| Compound | Case | Theory | Remark | Result |
|---|---|---|---|---|
| reaction between the adsorbates Ti(N(CH3)2)2Cl2 and AlCl3 that leaves Ti(N(CH3)2)2Cl and AlCl4 bound to the aluminum-terminated (110) face of Al3Ti | - | RPBE//rev-vdW-DF2 | this method puts whole depositions too far uphill | Δ_rE for separately adsorbed species 0.34 eV |
| amorphous SiBCN with 8 at.% H (Si28B24N54C8H10 model) | reaction B-C + H2 → B-H + H-C of one molecule with one B-C bond, one typical scissile bond (1.61 Å), attack at B bearing 2 N and 1 C, leaving-group C attached to 1 B and 3 Si at 102°, 110° and 132° to the scissile bond | r2SCAN+rVV10 | barely checked against measurements; the glass is a bond-switching model; other bonds change too; this glass's gap and easiest reactions may be those of defects; probably about 0.2 eV too low, to judge by coupled cluster on molecules | transition-state energy relative to the gas-phase molecule and pristine glass 2.09 eV; E_act with respect to the molecule's most favorable state next to the bond 2.25 eV |
| amorphous InGaZnO_x (In/Ga/Zn molar ratio 3/1/1) | O atom (bonded to 2 In and 2 Zn; to 2 In and 1 Zn without the defect; 3.25 Å from the defect) at an O vacancy holding one H (charge -1; as H on metal; the missing O was bonded to 2 In and 1 Zn; nearest metals In at 1.6 Å, In at 2.1 Å, In at 2.2 Å, Zn at 2.6 Å and Zn at 3.1 Å) | r2SCAN | such values missed their lab check; a learned potential made the glass; it may ionize in a larger cell; metals trap two of the electrons, and in HSE06 such forms are almost never as stable as charge +1 | ¹⁷O C_Q 2.22 MHz; electric-field-gradient (EFG) asymmetry η 0.35 |
| the aqueous cleavage of the Si-O bond of SiF3-OSiH3 (a cluster model of SiO2) by F⁻ | 3 further explicit waters, etchant at 1 mol/L, associative path | LC-ωPBE-D3(BJ)/SMD//B3LYP-D4 | this method missed its lab check; the change with temperature is unreliable; rough, as its top isn't a saddle | log10 of the Eyring rate constant per bond (s⁻¹) at 80 °C and 1 M etchant 3.7 |
| isolated neutral N–V diatomic system | state: lowest found, ratio: interaction energy / unscreened nuclear repulsion energy | scalar-relativistic r2SCAN | not checked against measurements | Coulomb screening function at an internuclear distance of 0.1 Å 0.501; Coulomb screening function at an internuclear distance of 0.125 Å 0.438; Coulomb screening function at an internuclear distance of 0.15 Å 0.385; Coulomb screening function at an internuclear distance of 0.2 Å 0.298; Coulomb screening function at an internuclear distance of 0.25 Å 0.231; Coulomb screening function at an internuclear distance of 0.3 Å 0.183 |
| bare Mo(110) | H2 adsorbed on a full inhibitor layer of acetic acid (bound by AcOH → C2H3O* + O* + ½ H2; 3.9 per nm²), 1.54 nm² cell | rev-vdW-DF2//r2SCAN+rVV10 | r2SCAN+rVV10 missed its lab check on layers' densities and losses | non-dissociative adsorption energy (negative if bound) -0.08 eV |
| Ga dangling bond with two As and one O back-bond near the Al2O3/Ga-terminated GaAs(001) interface | 0.8 Å into the GaAs from interface 1, the upper cation-terminated (001) face of GaAs against Al2O3, total charge +1, reaction: Ga-H + H in a bond of the channel → bare Ga + H2 | HSE06 | one path at one site in one model; the bonds that change differ from those named; not checked against measurements | energy of the transition state measured from the separated neutral dangling bond, H2 gas molecule and hole at the top of the GaAs valence band 0.34 eV; final-state energy E_FS measured from the separated neutral dangling bond, gas-phase H2 and hole at the top of the GaAs valence band -0.78 eV |
| pristine amorphous InGaZnO4 | reaction HfCl3* → HfCl2* + Cl* (further dissociation; following HfCl4 → HfCl3* + Cl*; the grafted Hf is bonded to three O of the surface), 1.16 nm² supercell | rev-vdW-DF2//r2SCAN+rVV10 | not checked against measurements; one patch of a glass that a learned potential made; other bonds change too | reaction energy 0.32 eV |